r2SCAN meta-GGA predicts that the 197Au Mössbauer spectrum of Hf2Pd3Au3 (R32) has an Au quadrupole splitting of -2.44 mm/s, a V$_{zz}$ at the Au nucleus of -23.0 ×10²¹ V/m² and an Au quadrupolar asymmetry parameter η$_{Q}$ of 0.02.

r2SCAN meta-GGA gives Zr$_{3}$CoIr$_{2}$Al$_{3}$ (P$\bar{6}$2m) a Weiss constant θ of -45 K.